Crystal & Method & First reactant's reacting V–Cl bond length [Å] & First-reactant Mayer bond order for the V–Cl bond that undergoes reaction & V Hirshfeld charge (first reactant) [e] & Length of the Si-Si bond of the second reactant that undergoes reaction [Å] & Si–Si Mayer BO (reacting bond of reactant 2) & Hirshfeld charge of the reacting Si atom in the second reactant [e] \\
\hline
reaction of VCl$_4$ with Si$_2$Cl$_6$ to form V(SiCl$_3$)Cl$_3$ and SiCl$_4$ in the gas phase & ωB97X-D3(BJ) & 2.12 & 1.20 & 0.34 & 2.31 & 0.90 & 0.24 \\